When tetragonal Zr3Ge2 [#127] is calculated with phonons alone in PBEsol, at 300 K, the electron mean free path λ (300 K) is 4.5 nm. We ran r2SCAN meta-GGA on cubic La4IrHg [#216] and found that its ρ is 8.72 g/cm³, its formation energy with respect to competing phases is 4 meV per atom, its cohesive energy of the solid is 4.46 eV atom⁻¹ and its DOS at the Fermi level is 0.70 per eV per atom. When monoclinic Zn3Al4Cr2O12 [#12] is calculated with Meep, on r²SCAN+U with the gap of HSE06, the wire-grid PER at 193 nm is 4.8 dB and the wire-grid transmission for the passed polarisation at 193 nm is 71 %. We ran r2SCAN meta-GGA on tetragonal Fe5Ir3 [#123] and found that its maximum local magnetic moment is 3.29 Bohr magnetons, its saturation magnetization is 2.04 T, its absolute spin polarisation at the Fermi level is 33 % and its energetic preference for ferromagnetism over the lowest-lying alternative ordering is 31 meV per magnetic atom.